Within PBEsol, Nb<sub>2</sub>SiC in P6<sub>3</sub>/mmc is found to have an electronic density of states near the Fermi level (within about 0.2 eV) of 0.360 states/eV per atom.
Al<sub>5</sub>Ni<sub>4</sub>Cu in P3m1 (under an applied pressure of 2 GPa) was studied in SOGGA, where its electronic density of states near the Fermi level (within about 0.2 eV) equals 0.518 states/eV per atom.
Within r2SCAN+SOC, perovskite NiLaO<sub>3</sub> in R-3c (+2.4% uniaxial deformation along [1-100], cell otherwise fixed) is found to have an electronic density of states near the Fermi level (within about 0.2 eV) of 0.313 states/eV per atom, an energy difference ΔE with respect to the unstrained lattice of 5.266 meV/atom and a uniaxial tensile stress (negative in compression) of 6.345 GPa.
La6In2GaGe in F222 was studied in PBEsol, where its electronic density of states near the Fermi level (within about 0.2 eV) equals 0.755 states/eV per atom.
In<sub>2</sub>BSbAs<sub>2</sub> in Imm2 (uniaxial [100] strain of +0.5%) was studied in mBEEF, where its electronic density of states near the Fermi level (within about 0.2 eV) equals 0.092 states/eV per atom.
Within LDA, RhMo in P4/mmm is found to have an electronic density of states near the Fermi level (within about 0.2 eV) of 0.529 states/eV per atom and an average v<sub>F</sub> of 7.169 10⁵ m/s.
In<sub>2</sub>Ni<sub>3</sub> in P-3m1 was studied in r2SCAN-L, where its electronic density of states near the Fermi level (within about 0.2 eV) equals 0.816 states/eV per atom.
CdAsI in P2<sub>1</sub>/m (fixed CdSbI cell) was studied in LDA, where its electronic density of states near the Fermi level (within about 0.2 eV) equals 0.235 states/eV per atom.
MgSnHfN in Cmcm (fixed HfSnZnN cell) was studied in HISS, where its electronic density of states near the Fermi level (within about 0.2 eV) equals 0.253 states/eV per atom.
Within PBEsol, Mn2TiS4 in Cm (+1.6% biaxial strain in the (001) plane, other dimensions held) is found to have an electronic density of states near the Fermi level (within about 0.2 eV) of 0.769 states/eV per atom, a degree of spin polarisation around E<sub>F</sub> of -25.75 %, a largest local spin magnetic moment μ<sub>spin</sub> of 2.375 μB, an energy difference ΔE with respect to the unstrained lattice of 3.220 meV/atom and an average in-plane stress (tensile positive) of 1.355 GPa.
Within vdW-DF-C09, ReHf<sub>2</sub>S<sub>3</sub>Se<sub>3</sub> in Cm is found to have an electronic density of states near the Fermi level (within about 0.2 eV) of 0.241 states/eV per atom.
Within LDA, TiNiB in P-3m1 (on the lattice of TiAuB) is found to have an electronic density of states near the Fermi level (within about 0.2 eV) of 0.707 states/eV per atom.
Within MS-B86bl, ordered In<sub>0.75</sub>Al<sub>0.25</sub>P in R-3m (remark: doubtful) is found to have an electronic density of states near the Fermi level (within about 0.2 eV) of 0.453 states/eV per atom.
V<sub>2</sub>NbGe<sub>6</sub> in C222 (biaxial ε<sub>∥</sub> = -2.25%, (010) plane) was studied in OFR2, where its electronic density of states near the Fermi level (within about 0.2 eV) equals 0.507 states/eV per atom.
Pb<sub>2</sub>Ge<sub>3</sub>C in Cm (under an applied pressure of 2 GPa) was studied in r2SCAN, where its electronic density of states near the Fermi level (within about 0.2 eV) equals 0.112 states/eV per atom.
tin monosulfide (SnS) in P6<sub>3</sub>/mmc was studied in PBEsol, where its electronic density of states near the Fermi level (within about 0.2 eV) equals 0.190 states/eV per atom and its average v<sub>F</sub> equals 6.419 10⁵ m/s.
Within LAK, MoBaSe<sub>3</sub> in P6<sub>3</sub>/mmc (remark: doubtful) is found to have an electronic density of states near the Fermi level (within about 0.2 eV) of 0.383 states/eV per atom.
Within r2SCAN+rVV10, Au<sub>2</sub>Ni<sub>3</sub>Ti in Cmmm (fixed TiPd<sub>3</sub>Au<sub>2</sub> cell) is found to have an electronic density of states near the Fermi level (within about 0.2 eV) of 0.600 states/eV per atom.
Within HISS, Nb<sub>6</sub>TaZr in Amm2 is found to have an electronic density of states near the Fermi level (within about 0.2 eV) of 0.986 states/eV per atom.
YGe2 in I41/amd was studied in BLYP, where its electronic density of states near the Fermi level (within about 0.2 eV) equals 0.347 states/eV per atom.
Within HISS, Ni4Cu3 in I4/mmm (+1.5% biaxial strain in the (001) plane) is found to have an electronic density of states near the Fermi level (within about 0.2 eV) of 0.275 states/eV per atom, a degree of spin polarisation around E<sub>F</sub> of -35.81 % and a largest local spin magnetic moment μ<sub>spin</sub> of 0.804 μB.
Within MS0, BiGa<sub>2</sub>Sr<sub>2</sub> in Cmmm is found to have an electronic density of states near the Fermi level (within about 0.2 eV) of 0.514 states/eV per atom.
Cu<sub>4</sub>Au<sub>4</sub>Ge in I4/mmm was studied in LDA, where its electronic density of states near the Fermi level (within about 0.2 eV) equals 0.293 states/eV per atom.
Within LAK, NiPdCoFe in P2/m (biaxial ε<sub>∥</sub> = +1%, (001) plane) is found to have an electronic density of states near the Fermi level (within about 0.2 eV) of 0.558 states/eV per atom, an average v<sub>F</sub> of 4.279 10⁵ m/s, a degree of spin polarisation around E<sub>F</sub> of -55.39 % and a largest local spin magnetic moment μ<sub>spin</sub> of 3.151 μB.
Sn<sub>2</sub>Mn<sub>2</sub>Lu in I4/mmm (biaxial ε<sub>∥</sub> = -4.5%, (100) plane) was studied in HISS (remark: not the ground state), where its electronic density of states near the Fermi level (within about 0.2 eV) equals 0.469 states/eV per atom, its largest local spin magnetic moment μ<sub>spin</sub> equals 4.439 μB, its energy difference ΔE with respect to the unstrained lattice equals 32.59 meV/atom and its average in-plane stress (tensile positive) equals -5.305 GPa.
Cu<sub>2</sub>Fe<sub>3</sub>Ho in P6/mmm was studied in MVS, where its electronic density of states near the Fermi level (within about 0.2 eV) equals 0.939 states/eV per atom, its degree of spin polarisation around E<sub>F</sub> equals -61.63 % and its largest local spin magnetic moment μ<sub>spin</sub> equals 3.739 μB.
Within MGGAC, Fe<sub>3</sub>MoB<sub>4</sub> in Pm is found to have an electronic density of states near the Fermi level (within about 0.2 eV) of 0.450 states/eV per atom, a degree of spin polarisation around E<sub>F</sub> of -27.81 % and a largest local spin magnetic moment μ<sub>spin</sub> of 2.505 μB.
RbPrSe2 in R-3m (at 0.5 GPa) was studied in PBEsol (remark: doubtful), where its electronic density of states near the Fermi level (within about 0.2 eV) equals 2.174 states/eV per atom.
Within r2SCAN, CuNiSr<sub>2</sub>P<sub>2</sub> in P-6m2 is found to have an electronic density of states near the Fermi level (within about 0.2 eV) of 0.361 states/eV per atom, a polycrystalline shear modulus in the Voigt-Reuss-Hill approximation of 47.52 GPa, a Hill Young's modulus E<sub>H</sub> of 118.7 GPa, a c<sub>11</sub> of 161.0 GPa, a c<sub>12</sub> of 58.76 GPa and a c<sub>13</sub> of 38.72 GPa.
CoTi<sub>3</sub>Hf<sub>3</sub>SeS in P-6 was studied in r2SCAN+SOC, where its electronic density of states near the Fermi level (within about 0.2 eV) equals 0.552 states/eV per atom.
Within vdW-DF2, MgY2Cu2 in P4/mbm is found to have an electronic density of states near the Fermi level (within about 0.2 eV) of 1.038 states/eV per atom.
Within r2SCAN+D3(BJ), HfZrTiTe6 in Cm (+1% uniaxial strain along [010]) is found to have an electronic density of states near the Fermi level (within about 0.2 eV) of 0.281 states/eV per atom, an energy difference ΔE with respect to the unstrained lattice of 0.595 meV/atom and a uniaxial tensile stress (negative in compression) of 0.699 GPa.